SiO2(101) (α-cristobalite, 4.9 single silanols/nm²), band of the bend of OH bonded to Hf and Si (one mode per cell) at the reacting site after the step Al-O-H* + HfCl4 → Al-O-HfCl3* + HCl (earlier: AlMe3 monomer binds at O-H and loses Me as CH4, then H2O replaces the grafted group's Me with OH, releasing CH4 (twice)), lateral cell size 1.6 nm² / rev-vdW-DF2 (remark: such values missed their lab check in r2SCAN+rVV10; the product may have lower forms) / harmonic wavenumber: 1174 cm^-1